| Compound | Symmetry | System | Functional | Remark | Result |
|---|---|---|---|---|---|
| Ta3NbW2C3 | P3m1 | - | TM | - | density of states N(E) averaged over approximately EF ± 0.2 eV 0.350 states/eV per atom |
| Ag3 Al6 In1 | P-3m1, trigonal | - | GGA-PBEsol | doubtful | density of states N(E) averaged over approximately EF ± 0.2 eV 0.321 states/eV per atom |
| TiHf2V | F-43m | - | DFT-LDA | - | density of states N(E) averaged over approximately EF ± 0.2 eV 2.043 states/eV per atom; ⟨vF⟩ 2.686 10⁵ m/s; spin polarisation in the vicinity of the Fermi level -9.79 %; largest on-site spin moment 0.938 μ_B |
| TiTe2 | P63mc | +4.5% biaxial strain in the (0001) plane, other dimensions held | r²SCAN | - | density of states N(E) averaged over approximately EF ± 0.2 eV 0.475 states/eV per atom |